Simulation summary

[PW6B95-D3(BJ)//ωB97X-D3(BJ) (ωB97X-V for some structures)] gas-phase ligand exchange Ru(acac)2(CO)2 + AlCl3 → Ru(acac)Cl(CO)2 + Al(acac)Cl2, acac: acetylacetonate (remark: not checked against measurements): transition-state enthalpy at 298 K (relative to the separated reactants, singlet path, step 1 of 2) = -103.8 kJ/mol
[CCSD(T)//ωB97X-D3(BJ) (ωB97X-V for some structures)] gas-phase ligand exchange between RuHF4 and AlH3 to form RuH2F3 and AlH2F (remark: not checked against measurements; the saddle lies below the separated products; part of the path wasn't followed, so the barrier may be higher; its basis overbinds saddles with such heavy atoms, so the barrier is probably too low): transition-state enthalpy at 298 K (relative to the separated reactants, quartet path) = -140.3 kJ/mol
[PBE0-D3(BJ)//ωB97X-D3(BJ)] gas-phase ligand exchange between WBr5 and BCl3 to form WBr4Cl and BBrCl2 (remark: not checked against measurements; strong spin-orbit coupling is left out): transition-state enthalpy at 298 K (relative to the separated reactants, doublet path, step 2 of 2) = 12.1 kJ/mol
[CCSD(T)//ωB97X-D3(BJ)] gas-phase ligand exchange between ZrF4 and BCl3 to form ZrClF3 and BCl2F (remark: not checked against measurements; its basis overbinds saddles with such heavy atoms, so the barrier is probably too low): transition-state enthalpy at 298 K (relative to the separated reactants, singlet path, step 2 of 2) = -41.9 kJ/mol
[r2SCAN-D4//ωB97X-D3(BJ)] gas-phase ligand exchange Ru(CH2CHCH2)2(cod) + BH3 → RuH(CH2CHCH2)(cod) + BH2CH2CHCH2, cod: 1,5-cyclooctadiene (remark: not checked against measurements; one step's saddle wasn't found in DFT): transition-state enthalpy at 298 K (relative to the separated reactants, singlet path, step 1 of 2) = 33.9 kJ/mol
[r2SCAN-D4//ωB97X-D3(BJ)] the gas-phase protolysis TaI5 + (CH3)2NNH2 → Ta(CH3N(CH3)NH)I4 + HI (remark: the same calculation in ωB97M-V missed its lab check on activation energies): transition-state enthalpy at 298 K (relative to the separated reactants, singlet path, step 2 of 2) = -41.0 kJ/mol
[PW6B95-D3(BJ)//ωB97X-D3(BJ)] gas-phase ligand exchange between WH(O)2Cl and AlH3 to form WH2(O)2 and AlH2Cl (remark: not checked against measurements): transition-state enthalpy at 298 K (relative to the separated reactants, singlet path, step 1 of 2) = -88.4 kJ/mol
[PW6B95-D3(BJ)//ωB97X-D3(BJ)] the gas-phase silylation Ir(acac)(cod) + SiH2Cl2 → Ir(SiHCl2)(cod) + Hacac, Hacac: acetylacetone (enol), acac: acetylacetonate, cod: 1,5-cyclooctadiene (remark: not checked against measurements): transition-state enthalpy at 298 K (relative to the separated reactants, singlet path, step 2 of 2) = 38.0 kJ/mol
[PW6B95-D3(BJ)//ωB97X-D3(BJ)] the gas-phase protolysis Ta(NH2)I4 + NH3 → Ta(NH2)2I3 + HI (remark: the same calculation in ωB97M-V missed its lab check on activation energies): transition-state enthalpy at 298 K (relative to the separated reactants, singlet path, step 1 of 2) = 10.7 kJ/mol
[r2SCAN-D4//ωB97X-D3(BJ)] gas-phase ligand exchange Ir(acac)(CO)2 + TiCl4 → IrCl(CO)2 + Ti(acac)Cl3, acac: acetylacetonate (remark: not checked against measurements): transition-state enthalpy at 298 K (relative to the separated reactants, singlet path, step 1 of 2) = 23.5 kJ/mol
[r2SCAN-D4//ωB97X-D3(BJ)] the gas-phase ligand exchange TaI5 + TiCl4 → TaClI4 + TiCl3I (remark: not checked against measurements): transition-state enthalpy at 298 K (relative to the separated reactants, singlet path, step 2 of 2) = 1.3 kJ/mol
[r2SCAN-D4//ωB97X-D3(BJ)] gas-phase oxidative addition of Cl2 to RhCl(CO) to form RhCl3(CO) (remark: the same calculation in ωB97M-V missed its lab check on activation energies; DFT didn't confirm the whole path; spin-contaminated; a lower saddle may exist; part of the path wasn't followed, so the barrier may be higher): transition-state enthalpy at 298 K (relative to the separated reactants, singlet path) = -112.0 kJ/mol
[PW6B95-D3(BJ)//ωB97X-D3(BJ)] reaction Ir(acac)(cod)(g) + SiHCl3(g) → Ir(SiCl3)(cod)(g) + Hacac(g), Hacac: acetylacetone (enol), acac: acetylacetonate, cod: 1,5-cyclooctadiene (remark: not checked against measurements): transition-state enthalpy at 298 K (relative to the separated reactants, singlet path, step 1 of 2) = 14.9 kJ/mol
[ωB97M-V//ωB97X-D3(BJ)] gas-phase protolysis Ru(C2H5)Cp(CO)2 + HBr → RuCpBr(CO)2 + C2H6 (remark: this method missed its lab check on activation energies): transition-state enthalpy at 298 K (relative to the separated reactants, singlet path, step 1 of 2) = 61.9 kJ/mol
[ωB97M-V//ωB97X-D3(BJ)] gas-phase protolysis Ru(CH2CHCH2)2(cod) + HCl → Ru(CH2CHCH2)(cod)Cl + CH3CHCH2, cod: 1,5-cyclooctadiene (remark: this method missed its lab check on activation energies): transition-state enthalpy at 298 K (relative to the separated reactants, singlet path, step 2 of 2) = 65.6 kJ/mol
[PBE0-D3(BJ)//ωB97X-D3(BJ)] the gas-phase reaction MoH2Cp2 + Si(OCH3)(OSiH3)3 → MoH(OSi(OSiH3)3)Cp2 + CH4, second reactant: a molecular model of a methoxy group; surface modeled: silica (remark: not checked against measurements): transition-state enthalpy at 298 K (relative to the separated reactants, singlet path, step 1 of 2) = 260.8 kJ/mol